Calculated properties

formula	symmetry	method	calculated energy gap [eV]
copper magnesium cobalt oxide (CuMg6CoO8)	P4/mmm	HSE06 hybrid DFT	0.8